Simulation summary

DFT (PBEsol) run on tetragonal O₆TiZr₂ (#136) finished: energy of formation = -3.32 eV/atom
DFT (r2SCAN) run on SrTeSe (Cc) finished: volume = 33.3 Å³/atom
optPBE-vdW run on orthorhombic NbSnTiZn (#47), neutral Sn on the Zn site, 32-atom supercell, referenced to the pure elements (remark: doubtful: it includes the strain energy of another functional's geometry) finished: defect formation energy = 1.00 eV
DFT (PBEsol) run on cubic Mn₃Pt (#221), substitutional Re impurity at the Mn site, substituted fraction x = 1/24 (remark: doubtful) finished: density of states within about 0.4 eV of the Fermi level = 0.780 states/eV per atom, spin polarisation near the Fermi level = -13.37 %, largest spin moment on one atom = 2.778 μB
DFT (PBEsol) run on CsTl2NbTe4 (I-42m), (100) surface, 16.4 Å film finished: surface energy = 0.16 J/m2
r2SCAN+D3(BJ) run on InBi2Te4 (R-3m), sheet, 1 layer finished: energy of formation = -0.23 eV/atom
DFT (PBEsol) run on monoclinic N₃NbTiZr (#15), neutral Zr on the Nb site, 36-atom supercell, referenced to the pure elements finished: defect formation energy = -1.32 eV
HSE06+D3 run on Hf3TiS2Se6 (C2/m), sheet, 1 layer finished: mean distance to the nearest neighbour = 2.568 Å, height between the outermost atoms = 3.265 Å, lattice constant a = 3.668 Å, lattice constant b = 12.67 Å